| Compound | Symmetry | System | Theory | Remark | Result |
|---|---|---|---|---|---|
| Cu2Co | No. 139 | (001) surface plane, 22.0 Å film | PBEsol | - | electronic density of states near the Fermi level (within about 0.2 eV) 0.862 states/eV per atom; DOS spin polarization near EF -62.51 %; maximum local spin moment 1.583 μB |
| InAuYb | No. 189 | (10-10) surface plane, 13.5 Å film | r2SCAN | doubtful | electronic density of states near the Fermi level (within about 0.2 eV) 1.592 states/eV per atom |
| PdRh2Mg6 | No. 164 | - | MS-B86bl | - | electronic density of states near the Fermi level (within about 0.2 eV) 0.271 states/eV per atom |
| Rh3Ti2 | No. 139 | (001) surface plane, 7.5 Å film | HSE12 | - | electronic density of states near the Fermi level (within about 0.2 eV) 0.632 states/eV per atom |